Computed values

Compound	System	Method	Remark	Relative permittivity normal to the film between −1 and +1 MV/cm	Induced out-of-plane polarisation at a field of 1 MV/cm, in the stiffer sense [μC/cm²]	Energy density ∫E dP on charging to 1 MV/cm in the stiffer of the two out-of-plane directions [J/cm³]
SrTiO3 (perovskite, 8 f.u. cell, 4 Ca in place of Sr)	one quasi-random cell, (001) film clamped to the lattice of SrVO3, space group Pm, pseudocubic axes a ≤ b, single domain at 0 K and fixed strain	DFT-LDA	the same calculation in r2SCAN+rVV10 missed its lab check; the perovskite cell's tilts and polarity may come from its cation order; for one orientation of the dopants; seems to include a switch that may be irreversible; the cell is polar, so this may be a frozen ferroelectric's response; omits the quantum motion that keeps real SrTiO3 non-polar	326	5.10	2.40